Calculated properties

HSE06 predicts that the (1 1 0) surface plane of tetragonal N5 Ti2 V2 Zr1 (space group I4/mmm) (film thickness 6.4 Å) has a net spin moment of 0.3 Bohr magnetons per atom. PBEsol gives tetragonal La1 Pd1 Rh1 Si2 (space group I-4m2) a softest optical mode frequency at q = 0 (negative if unstable) of 124.8 cm⁻¹. r²SCAN+SOC predicts that the (11-20) surface plane of NiAs-type ScTe (film thickness 18.2 Å) (remark: doubtful: it includes the strain energy of another functional's geometry) has a surface formation energy of 0.7 J/m2. TM predicts that orthorhombic Au1 Ga1 Ni2 (space group Pmma) has a DOS near E_F (about ±0.2 eV) of 0.535 states/eV per atom. HISS gives monoclinic Mg1 Ni2 O4 (space group C2/m) a largest atomic spin magnetic moment of 0.914 Bohr magnetons. SCAN+rVV10 predicts that an arsenic atom occupying a germanium lattice site in trigonal Ge1 Sb4 Se4 (space group P-3m1) (1 in every 4 substituted) (remark: doubtful) has a substitutional energy of 1.0 eV. Stillinger-Weber (force field) gives Cd6TeS4Se (space group Cm) a bulk modulus B_0 of 56 GPa. PET-OMat-S (machine-learned potential) gives the (100) surface of Ga3Al2P5 (space group C2) (4.3 Å film) a surface formation energy of 1.2 J/m2. evGW@r²SCAN predicts that a neutral germanium vacancy in tetragonal Ag1 Al1 Ge1 Se4 (space group I-4) (35 atoms/cell) has a calculated widest band gap in the vicinity of the Fermi level of 2.734 eV and a calculated gap between the highest occupied and lowest unoccupied levels of 2.734 eV. Measurements on undoped Ag1 Al1 Ge1 Se4 (phase not stated) find an optical gap of 2.02 eV (298 K). HISS predicts that the (1 1 0) surface plane of orthorhombic Br1 Cl1 Pb1 (space group Pnma) (film thickness 7.8 Å) has a calculated E_g (direct) of 4.620 eV. vdW-DF2 gives neutral zirconium on the scandium site in rhombohedral Hf2 Sc2 Zr1 (space group R-3m) (pure-element reservoirs, 35-atom supercell) (remark: doubtful: it includes the strain energy of another functional's geometry) a formation enthalpy of -0.1 eV. PBEsol gives the (101) surface of Ni5Ga4Al (space group P4/mmm) (8.5 Å film) a surface formation energy of 2.1 J/m2. PBEsol predicts that a neutral Zn vacancy in Zn2CrAl3O8 (space group R-3m) (28-atom cell) has a net spin magnetisation per cell of 4 Bohr magnetons and a largest atomic spin magnetic moment of 2.108 Bohr magnetons. PBEsol predicts that a silicon atom occupying a gallium lattice site in cubic Ga1 Ir2 Zn1 (space group Fm-3m) (1 in every 8 substituted) has a DOS near E_F (about ±0.4 eV) of 0.272 states/eV per atom. PBEsol predicts that tetragonal Br4 Cs2 I2 Ta1 (space group I4/mmm) has a V/N of 36 Å³ per atom. r2SCAN gives monoclinic Ag1 Ga1 O8 S2 (space group C2/m) a V/N of 12 Å³ per atom.